Calculated properties

aqueous [VOF5]³⁻, octahedral, doublet by ωB97M-V/SMD//B3LYP-D4 with no outer waters -> IAO partial charge of V 1.55 e, average net charge per F ligand from IAO population analysis -0.75 e, partial charge of the oxo oxygen in the intrinsic atomic orbital basis -0.78 e, net spin population (α − β) on V 1.05
aqueous [VCl2(H2O)4], octahedral, quartet by ωB97M-V/SMD//B3LYP-D4 with no outer waters -> IAO partial charge of V 1.04 e, average net charge per Cl ligand from IAO population analysis -0.76 e, average IAO charge per water ligand 0.12 e, max q$_{IAO}$(H) 0.428 e, net spin population (α − β) on V 2.94